Q: What does RPBE//r²SCAN+rVV10 give for the reaction N-H* + ZrCp(NMe2)3 → N-Zr(C5H5)(NMe2)2* + HNMe2 (first ligand exchange) on NH₂-terminated α-cristobalite SiO₂(101) (4.9 groups per nm²) (simulation box cross-sectional area: 1.63 nm2) (remark: not checked against measurements; the surface is metastable, as it has a lower form)?
A: The adsorption energy E_ads of the reactant (negative = exothermic) is 0.57 eV, the ΔE_rxn (separated reactants → separated products) is 0.19 eV, the energy of the separated products relative to the separated reactants for the best site identified is 0.29 eV, the ΔE (separated reactants → adsorbed products, before desorption) is 1.14 eV and the energy of desorption of the volatile reaction product is -0.95 eV.